Simulation summary

According to r2SCAN, ordered CaZr0.5Ti0.5O3 (space group P4/mmm, tetragonal) (remark: doubtful) has a hole effective mass (harmonic mean over directions) of 1.461 m_e. According to PBEsol, CdGeS2 (space group P4/mmm) (on the lattice of MgGeS2) has a mean density of states in a window of roughly ±0.2 eV centred on E_F of 0.094 states/eV per atom, a G_H of 45.28 GPa, a Hill-averaged Young's modulus of 118.4 GPa, a single-crystal elastic constant C11 of 160.8 GPa, a single-crystal elastic constant C12 of 102.9 GPa and a single-crystal elastic constant C13 of 42.58 GPa. At the r2SCAN level, ordered Cd0.6Mg0.4S0.8Se0.2 (space group Imm2, orthorhombic) shows a hole effective mass (harmonic mean over directions) of 0.502 m_e. At the SevenNet-0 (machine-learned potential) level, Cu3GeO4 (space group Pc, monoclinic) shows a G_H of 15.06 GPa, a Hill-averaged Young's modulus of 41.93 GPa, a Poisson's ratio ν_H in the Hill approximation of 0.392, a longitudinal wave velocity of the polycrystalline aggregate of 3.931 km/s, a transverse wave speed c_T in a polycrystalline solid of 1.657 km/s and a Debye temperature (elastic) of 241.1 K. According to sX-LDA, Ir5Au (space group P4/mmm) has a mean density of states in a window of roughly ±0.2 eV centred on E_F of 0.802 states/eV per atom. According to SevenNet-0 (machine-learned potential), NiPt6Ru (space group P4/mmm, tetragonal) has a min. optical phonon freq. at Γ (imag. as negative) of -82.92 cm-1. At the HSE06 level, LaN2OTa (space group Fmmm, orthorhombic) shows a longest Ta bond length in the first coordination shell of 2.061 angstrom. According to AM05, FeO7P3 (space group C2221, orthorhombic) (remark: not the ground state; doubtful) has a mean density of states in a window of roughly ±0.4 eV centred on E_F of 0.394 states/eV per atom. According to r2SCAN, CSi3 (space group P-4m2, tetragonal) has a compression modulus of 133 GPa. According to PBEsol, NiSi3TiW (space group Amm2, orthorhombic) has a ΔH_f of -0.41 eV/atom. At the MACE-MPA-0 (machine-learned potential) level, HfInPd2 (space group P4/mmm, tetragonal) shows a volume per atom of 18.5 Å3/atom. At the AM05 level, N6Zn (space group C2, monoclinic) ((001) in-plane biaxial strain of -1%) shows a calculated minimum vertical band gap of 3.761 eV. At the PBEsol level, ordered Y2Hf0.5Zr1.5O7 (space group R-3m, rhombohedral) shows a calculated band gap of 2.84 eV. According to PBEsol, Ag3Y4Zn (space group P4/mmm, tetragonal) ((001) in-plane biaxial strain of -2%) has a volume per atom of 22.3 Å3/atom. At the GW (G₀W₀@r²SCAN) level, HfSi3C4 (space group Amm2) (Amm2 order) shows a calculated band gap of 1.66 eV. At the r2SCAN level, Ag3BiInSn (space group R3, rhombohedral) shows a ΔH_f of 0.12 eV/atom. At the HSE06 level, Pb2Cd2SnSe5 (space group P-1) (at 1 GPa) shows a calculated minimum vertical band gap of 1.387 eV. At the HSE06 level, FeInRuV (space group F-43m, cubic) (remark: doubtful) shows a calculated minimum vertical band gap of 1.556 eV. According to PBEsol, HfN4ScZr2 (space group P2/m, monoclinic) has a compression modulus of 259 GPa. According to r2SCAN, BaGaO3 (space group Pm-3m) has a Poisson's ratio ν_H in the Hill approximation of 0.351, a longitudinal wave velocity of the polycrystalline aggregate of 5.604 km/s, a transverse wave speed c_T in a polycrystalline solid of 2.685 km/s and a Debye temperature (elastic) of 383.7 K. At the PBEsol level, N2OTaY (space group Fmmm, orthorhombic) (in the unit cell of LaTaN2O) shows a hole effective mass (harmonic mean over directions) of 0.343 m_e. According to PBEsol+SOC, Al4CuPt5 (space group P4/mmm, tetragonal) has a mean density of states in a window of roughly ±0.2 eV centred on E_F of 0.264 states/eV per atom. At the PBEsol level, ordered Hg0.8Cd0.2Se0.1S0.5Te0.4 (space group Cm, monoclinic) (in the unit cell of Pb8Cd2SeS5Te4) shows a mean NN distance of 2.623 angstrom and an avg. NN distance at the Hg site (6 neighbors) of 3.048 angstrom. At the HSE06 level, Al4Ir2Mn (space group R-3m, rhombohedral) shows a single-crystal elastic constant C13 of 82.43 GPa, a single-crystal elastic constant C33 of 288.4 GPa, a single-crystal elastic constant C44 of 66.29 GPa, a largest local magnetic moment (spin contribution) of 3.977 μB, a Poisson's ratio ν_H in the Hill approximation of 0.285 and a longitudinal wave velocity of the polycrystalline aggregate of 5.607 km/s. At the optB88-vdW level, AlCHf2 MAX phase (space group P63/mmc, hexagonal) shows a min. optical phonon freq. at Γ (imag. as negative) of 63.22 cm-1. At the GAM level, NbCo4Pt (space group F-43m) (+3% biaxial strain in the (001) plane) shows a mean density of states in a window of roughly ±0.2 eV centred on E_F of 1.439 states/eV per atom, a spin polarisation in the vicinity of the Fermi level of -70.77 % and a largest local magnetic moment (spin contribution) of 1.723 μB. At the PBEsol level, full-Heusler Co2GaMn (uniaxial [110] strain of -1.6%) shows a mean density of states in a window of roughly ±0.2 eV centred on E_F of 0.549 states/eV per atom, an average v_F of 1.898 10⁵ m/s, a spin polarisation in the vicinity of the Fermi level of 75.92 %, a largest local magnetic moment (spin contribution) of 2.648 μB, a MAE (positive for easy axis) of -0.008 meV atom⁻¹ and a magnetocrystalline anisotropy constant K (K > 0 for an easy axis) of -0.115 MJ/m³. In the lab, unstrained Co2GaMn (L21, Fm-3m) shows an ordered moment of 3 μB (for Mn). At the GFN1-xTB (tight binding) level, ordered Sn0.125Si0.875 (space group R-3m, rhombohedral) shows a volume per atom of 23.0 Å3/atom. According to PBEsol, Ca6Eu (space group R-3, rhombohedral) ((0001) in-plane biaxial strain of -1.2%) has a total magnetic moment per atom of 1.06 Bohr magnetons per atom. At the HSE06 level, KNbO3 (space group Pm-3m) (at 8 GPa) shows a calculated band gap of 2.96 eV. According to SOGGA11, In5P2As3 (space group I-4m2) (-0.8% biaxial strain in the (110) plane) has a strain energy of 0.711 meV atom⁻¹ and a half-trace of the in-plane stress tensor (compression negative) of -0.485 GPa. According to PBEsol, TiTaNbMo6 (space group P312) (+1.5% biaxial strain in the (0001) plane) has a volume per atom of 16.0 Å3/atom.